Simulation summary

We ran optB86b-vdW on r2SCAN geometries on vacancy-mediated Ni diffusion in TiRu (space group Pm$\bar{3}$m) (replacing ruthenium, with a ruthenium-site vacancy as its partner) (remark: the same calculation in r2SCAN missed its lab check; an upper bound) and found that its extrinsic diffusion activation energy (fixed vacancy concentration) is 3.77 eV.
We ran r²SCAN on V_O + H near the HfO$_{2}$/Si(001) interface (2.7 Å deep in a-HfO$_{2}$ from interface 1 (top (001) surface of Si)) (remark: one site in one model; a nearby site is lower; a lower state of another sort isn't counted; a lower structure may be missing; not checked against measurements) and found that its E$_{b}$ vs. free H atom (E$_{F}$ at Si midgap, positive if bound) is 2.75 eV and its energy required to remove H as a free atom with E$_{F}$ at the bottom of the Si conduction band is 3.13 eV.